formula	symmetry	case	functional	result
Nb1 Si1 Ti2	No. 86	-	DFT (r2SCAN)	density ρ 5.50 g/cc; ΔE vs. competing phases -3 meV/atom; crystal binding energy relative to isolated atoms 5.66 eV/atom; total DOS at the Fermi energy 0.78 per eV per atom
H1 Li1 O6 P2	No. 15	-	DFT (r2SCAN)	density ρ 2.33 g/cc; ΔE vs. competing phases 18 meV/atom; crystal binding energy relative to isolated atoms 4.93 eV/atom
Al6 Fe1 Rh5	No. 71	-	DFT (r2SCAN)	density ρ 7.85 g/cc; ΔE vs. competing phases 2 meV/atom; crystal binding energy relative to isolated atoms 5.46 eV/atom; total DOS at the Fermi energy 0.18 per eV per atom
V3GaN	Cmcm	no spin	DFT (r2SCAN)	density ρ 6.68 g/cc; crystal binding energy relative to isolated atoms 5.10 eV/atom; total DOS at the Fermi energy 0.676 per eV per atom
Mo1 N6 Ti5	No. 12	-	DFT (r2SCAN)	density ρ 6.07 g/cc; ΔE vs. competing phases 34 meV/atom; crystal binding energy relative to isolated atoms 6.49 eV/atom; total DOS at the Fermi energy 0.44 per eV per atom
Ni1 Pb1 Th1	No. 216	-	DFT (r2SCAN)	density ρ 11.37 g/cc; ΔE vs. competing phases -102 meV/atom; crystal binding energy relative to isolated atoms 5.04 eV/atom
In1 La3 Ru1	No. 194	-	DFT (PBEsol)	density ρ 7.35 g/cc; ΔE vs. competing phases -18 meV/atom; total DOS at the Fermi energy 0.57 per eV per atom
Ba1 Lu2 Te4	No. 62	-	DFT (r2SCAN)	density ρ 6.85 g/cc; ΔE vs. competing phases -34 meV/atom; crystal binding energy relative to isolated atoms 4.58 eV/atom